formula & symmetry & theory & remark & maximum zone-center phonon frequency (no LO-TO splitting) [cm^-1] \\
\hline
AgCOBr & Pmn21 & HSE06+D3 & without LO-TO splitting & 2228 \\
Li$_2$NaInI$_4$ & No. 10 & DFT-PBEsol & without LO-TO splitting & 228 \\